Calculated properties

adsorbed CH3CHCHCH2 on Rh(211) by optB88-vdW//rev-vdW-DF2 (remark: the same calculation in rev-vdW-DF2 missed its lab check) => formation energy (against CH4(g) and H2(g)) 1.68 eV
Rh3Te4 (C2/m), r2SCAN structure, axes b < c < a by PBEsol + Boltzmann transport with a constant relaxation time (remark: the same calculation in r2SCAN missed its lab check on Hall coefficients for a constant mean free path; a component's sign depends on the scattering that is assumed) => ordinary weak-field Hall coefficient at 295 K (negative if electron-like) (averaged over directions) 2.32 ×10⁻¹⁰ m³/C
Si–O bond cleavage in Si(OH)3-OZr(OH)3 (zirconium silicate cluster model) by OH⁻ in aqueous solution, 3 further explicit waters, etchant at 1 mol/L, associative path by PBE0-D3(BJ)/SMD//B3LYP-D4 (remark: this method missed its lab check; the change with temperature is unreliable; the metal has fewer neighbors than in many solids, so may react far more easily than its film; the metal may hold too few waters; forms with a further bridge, which can be much lower, were left out) => log10 of the Eyring rate per bond in s⁻¹ (80 °C, 1 mol/L of etchant) 0.6
HfO2 in the tetragonal P42/nmc structure with Sc replacing 12.5% of the cations, charge-balanced by vacancies on 3.12% of the O sites, stress-free, one quasi-random Hf28Sc4O62 cell by HSE06 on r2SCAN+rVV10 geometries (remark: not checked against measurements; the tetragonal cell is distorted, and is tetragonal only on average) => highest filled level relative to the polar Pca21 phase's (aligned at the anions) -0.03 eV, lowest empty level relative to the polar Pca21 phase's (aligned at the anions) 0.55 eV
the reaction CH3N(C)CH3* → N(CH3)2* + C* on Al/Rh-terminated RhAl(110) by harmonic transition-state theory on r2SCAN+rVV10//rev-vdW-DF2 (remark: the same calculation in rev-vdW-DF2 missed its lab check on barriers) => log10 of the forward rate constant in s⁻¹ (200 °C) -7.2, log10 of the forward rate constant in s⁻¹ (300 °C) -3.7, log10 of the forward rate constant in s⁻¹ (400 °C) -1.2, log10 of the backward rate constant in s⁻¹ (300 °C, per site at unit coverages) 8.9
amorphous Si3N4 with 4.3×10¹⁴ cm⁻² NH2 and 4.3×10¹⁴ cm⁻² NH, reaction N-H* + MoO2Cl2 → N-MoO2Cl* + HCl at a full inhibitor layer of hexafluoroacetylacetone (enol) (bound by Hhfac + NH2* → C5HO2F6* + NH3; 1.7 per nm²), 1.16 nm² cell, gas at 10 Pa by transition-state theory on optB88-vdW//r2SCAN+rVV10 (remark: not checked against measurements; its edge-sharing tetrahedra may be unusually reactive; one patch of a glass that a learned potential made; the slab has a lower form; with estimated vibrations) => Arrhenius activation energy of the reaction from the adsorbed state (400 °C) 0.93 eV, log10 of the rate constant of the reaction from the adsorbed state in s⁻¹ (400 °C) 4.5, log10 of the reverse rate constant in s⁻¹ (400 °C) 10.1, log10 of the reaction probability per collision (400 °C) -9.1
isolated neutral Mg–Cd atom pair, lowest electronic state found, relative to the separate atoms by scalar-relativistic CCSD(T) (remark: not checked against measurements) => interaction energy (0.2 Å apart) 10397.2 eV, interaction energy (0.25 Å apart) 6386.8 eV, interaction energy (0.3 Å apart) 4211.2 eV, interaction energy (0.35 Å apart) 2940.5 eV, interaction energy (0.4 Å apart) 2102.9 eV, interaction energy (0.45 Å apart) 1514.5 eV
Ta2O5 glass, one H2 molecule, at one cell's lowest site, centred 3.15 Å from the nearest atom of the undisturbed glass, closest contact H to O 2.85 Å by r2SCAN+rVV10 (remark: not checked against measurements; a learned potential made the glass) => solution energy (from the free gas, negative if bound) -0.17 eV, zero-point correction to the solution energy 0.04 eV